DFT results

Compound & Functional & Work of interfacial separation per unit area [J m-2] & Work of adhesion (lesser of the work of separation and twice the metal surface energy) [J m-2] & Equilibrium wetting angle θ$_{eq}$ [degrees] & Interfacial spacing d [Å] \\
\hline
Nb(110) on TiAl-ended Ti3AlC(111) (antiperovskite structure) & r²SCAN+rVV10 & 4.51 & 4.51 & 34.8 & 2.31 \\